antiperovskite Eu₃PbO; r²SCAN+U, with Eu²⁺ and U = 5 eV; bottom of the unoccupied 4f states (r2SCAN+U): 8.5 eV; uppermost filled 4f level position calculated with r2SCAN + Hubbard U: -1.8 eV
SrEuS₂ (space group R-3m); r²SCAN+U, with Eu²⁺ and U = 5 eV; bottom of the unoccupied 4f states (r2SCAN+U): 11.2 eV; uppermost filled 4f level position calculated with r2SCAN + Hubbard U: 0.9 eV
EuZrS₃ (space group Pnma); r²SCAN+U, with Eu²⁺ and U = 5 eV; bottom of the unoccupied 4f states (r2SCAN+U): 10.5 eV; uppermost filled 4f level position calculated with r2SCAN + Hubbard U: 0.4 eV
EuGa₂H₈ (space group I-4); r²SCAN+U, with Eu²⁺ and U = 5 eV; bottom of the unoccupied 4f states (r2SCAN+U): 11.2 eV; uppermost filled 4f level position calculated with r2SCAN + Hubbard U: 0.8 eV
europium dichloride (EuCl₂) (space group Fm-3m); r²SCAN+U, with Eu²⁺ and U = 5 eV; bottom of the unoccupied 4f states (r2SCAN+U): 12.0 eV; uppermost filled 4f level position calculated with r2SCAN + Hubbard U: 1.7 eV
EuH₂B₂O₅ (space group Cm); r²SCAN+U, with Eu²⁺ and U = 5 eV; bottom of the unoccupied 4f states (r2SCAN+U): 12.5 eV; uppermost filled 4f level position calculated with r2SCAN + Hubbard U: 1.9 eV
CaEuOTe (space group P4/nmm); r²SCAN+U, with Eu²⁺ and U = 5 eV; bottom of the unoccupied 4f states (r2SCAN+U): 9.7 eV; uppermost filled 4f level position calculated with r2SCAN + Hubbard U: -0.6 eV
EuB₂O₃F₂ (space group P6₃cm); r²SCAN+U, with Eu²⁺ and U = 5 eV; bottom of the unoccupied 4f states (r2SCAN+U): 13.7 eV; uppermost filled 4f level position calculated with r2SCAN + Hubbard U: 2.8 eV